Simulation summary

* triclinic SrAsP2 (space group P-1, triclinic): PET-OMAD-S (machine-learned potential) formation energy -0.64 eV per atom